| Compound | System | Theory | Remark | Calculated gap between the doped cell's filled and empty bands (at the sampled k-points) [eV] |
|---|---|---|---|---|
| 3C-SiC (F-43m) with O on 1.56% of the Si sites (7.6×10²⁰ cm⁻³) | periodic array of neutral dopants, at the undoped r2SCAN lattice, site symmetry mm2, no spin-orbit coupling | TASK on r2SCAN geometries | not checked against measurements; other states lie between the host-like edges | 0.871 |
| Ta-doped rutile GeO₂ (P42/mnm) with 6.25% of the Ge sites substituted (2.2×10²¹ cm⁻³) | periodically repeated neutral dopants, lattice constants fixed at the undoped r2SCAN values, no SOC | HSE06 on r2SCAN geometries | not checked against measurements; other states lie between the host-like edges | 0.466 |